{"formula": "SrBi6O20P4", "sg": "P-1, No. 2", "case": "neutral Bi vacancy, 2i, frac. coords. 0.19 0.7 0.67, μ_Bi at the Bi-rich limit", "xc": "r²SCAN", "defect formation energy without geometry optimisation [eV]": 9.16, "change in net magnetic moment [Bohr magnetons]": 1}
{"formula": "Ge4Se3S", "sg": "P-1", "case": "neutral S vacancy, S-rich", "xc": "r2SCAN+rVV10", "defect formation energy without geometry optimisation [eV]": 2.89, "change in net magnetic moment [Bohr magnetons]": 0.0}
{"formula": "fresnoite (TiBa2Si2O8)", "case": "neutral O vacancy, O-rich growth conditions, 4c site at fractional coordinates (0.37, 0.87, 0.79)", "xc": "r²SCAN", "defect formation energy without geometry optimisation [eV]": 6.03, "change in net magnetic moment [Bohr magnetons]": 0.0}
{"formula": "RuIr3O8", "sg": "Immm", "case": "neutral Ir vacancy, site 2b at 0 0.5 0.5, Ir-rich", "xc": "r²SCAN", "defect formation energy without geometry optimisation [eV]": 5.20, "change in net magnetic moment [Bohr magnetons]": 0.5}
{"formula": "AuNi3Si6", "sg": "R-3m, No. 166", "case": "neutral Ni vacancy, Ni-rich growth conditions, 6c site at fractional coordinates (0, 0, 0.42)", "xc": "r²SCAN", "defect formation energy without geometry optimisation [eV]": 2.79, "change in net magnetic moment [Bohr magnetons]": 0.0}
{"formula": "CdHgMg2S4", "sg": "I-42m, No. 121", "case": "neutral S vacancy, S-rich conditions", "xc": "r²SCAN", "defect formation energy without geometry optimisation [eV]": 3.94, "change in net magnetic moment [Bohr magnetons]": 0.0}
{"formula": "AgMnLa2As2O2", "sg": "P-4m2, No. 115", "case": "neutral Ag vacancy, Ag-rich conditions", "xc": "r²SCAN", "defect formation energy without geometry optimisation [eV]": 1.07, "change in net magnetic moment [Bohr magnetons]": -1}
{"formula": "Ir3Si", "sg": "I4/mcm, No. 140", "case": "neutral Si vacancy, Si-rich conditions", "xc": "r²SCAN", "defect formation energy without geometry optimisation [eV]": 4.27, "change in net magnetic moment [Bohr magnetons]": 0.0}
{"formula": "orthorhombic Mo2C", "case": "neutral C vacancy, C-rich conditions", "xc": "r²SCAN", "defect formation energy without geometry optimisation [eV]": 1.15, "change in net magnetic moment [Bohr magnetons]": 0.0}
{"formula": "Mo4GaTe4Se4", "sg": "F-43m, No. 216", "case": "neutral Ga vacancy, Ga-rich conditions", "xc": "r²SCAN", "defect formation energy without geometry optimisation [eV]": 2.05, "change in net magnetic moment [Bohr magnetons]": -3}
{"formula": "Hf2ON2", "sg": "I4/mmm, No. 139", "case": "neutral N vacancy, N-rich conditions", "xc": "r²SCAN", "defect formation energy without geometry optimisation [eV]": 4.99}
{"formula": "TlTaOBr2Cl2", "sg": "C2", "case": "neutral O vacancy, O-rich", "xc": "r2SCAN+rVV10", "defect formation energy without geometry optimisation [eV]": 6.89, "change in net magnetic moment [Bohr magnetons]": 1.9}